Computed values

Formula & Space group & System & Method & Remark & Result \\
\hline
TiSi (titanium monosilicide) & Pnma, No. 62 & Ru diffusion via vacancies, on the Ti site, paired with a V_Ti, axes b < c < a & RPBE on r2SCAN geometries & not checked against measurements; activation energies built on it missed their lab check & energy barrier for migration parallel to [010] 3.06 eV; upper bound on the 3D migration barrier 3.48 eV; highest transition-state energy among the impurity hops, referenced to the ground-state impurity–vacancy complex 2.47 eV \\
MgO (magnesium oxide) & - & P incorporated on the Mg sublattice, defect charge of +1 & HSE06 (partly with r2SCAN force constants) + T-matrix & not checked against measurements; the defect's scattering is probably a little low; a charged defect's resonance can depend on the cell's size & lowest phonon scattering resonance frequency (sharp or broad) from phase-shift analysis 6.3 THz \\
gaseous AlMe2(SH) & - & name: dimethyl(sulfanyl)aluminium & G0W0@ωB97X-D3(BJ)//ωB97X-D3(BJ) & not checked against measurements & electron binding energy of occupied level 8, numbered downward from the highest with degenerate levels taken together 22.1 eV; electron binding energy of occupied level 9, numbered downward from the highest with degenerate levels taken together 22.1 eV \\
bare Ru(10-10) following iodine adsorption, 4.4 × 10¹⁴ cm⁻² I added & - & reaction I(g) → I(surface), surface unit cell of 0.92 nm² & r2SCAN+rVV10 & this method missed its lab check; r2SCAN+rVV10's magnetism here may be an artefact & mean differential reaction energy over the range from zero to this coverage -3.71 eV \\